DFT (r2SCAN) gives In<sub>3</sub>Ga<sub>2</sub>AsBi<sub>4</sub> in #160 (remark: metallic, and in good metals electrons carry most of the heat; the lattice part leaves out scattering by electrons, so may be too high) a lowest q = 0 optical phonon frequency ν<sub>opt</sub> (minus sign if imaginary) of 20.22 cm-1, a Tr(κ<sub>L</sub>)/3 at 300 K of 3.566 W/m-K, a κ<sub>L</sub> perpendicular to c at 300 K of 4.160 W/m-K and a directionally averaged lattice thermal conductivity at 300 K without isotope scattering of 3.575 W/m-K. DFT-PBEsol gives α-B in R-3m (+0.75% uniaxial strain along [11-20]) an E<sub>strain</sub> of 0.531 meV atom⁻¹ and a uniaxial stress (tension positive) of 3.128 GPa.